Calculations on diffusion of the N self-interstitial along the Σ11 (113)[1-10] symmetric tilt grain boundary in rock-salt TiN with RPBE (remark: not checked against measurements) yield a segregation energy from the same defect in bulk TiN (negative if bound) of -4.67 eV.